Calculated properties

the Ba2LaFe3O9(01-12) surface (space group P-3m1) (terminated by half a plane of O over BaFeO and 2 O, from the bulk band edges) was studied in DFT-r2SCAN, where its IP equals 4.94 eV.
Within DFT-HSE06, the CuMg2AlSe4(0 0 1) surface (space group I-42m) (terminated by half a plane of Mg over 2 Se, from the bulk band edges) is found to have an IP of 7.22 eV.